According to GGA-PBEsol, a sheet of IrRhAs2I2 (remark: doubtful: the cell and its end members may not have kept one structure) has a mixing enthalpy ΔH_mix with respect to RhAsI and IrAsI in the same 2D structure of -7.364 meV per atom.